Crystal, System, Theory, Remark, "Core-level Hf 4f7/2 binding energy (from the vacuum level of the adsorbate-free surface, calibrated to one measured line) [eV]"
"bare, unpassivated (-111) surface of the monoclinic polymorph of HfO2", "surface Hf atom (bonded to 6 O, and to F of the adsorbate; 1.3 Å below the adsorbate-free surface's top heavy atom) beside reacted CF2 (split into CF (on Hf and O) and F (on Hf)), coverage 0.76 per nm²", HSE06 ΔSCF on r2SCAN+rVV10 geometries, "its lab check passed, but had no case like this; its calibration, in a metal, may not carry over; other products may be lower; less sure for a transition metal in a compound", 21.42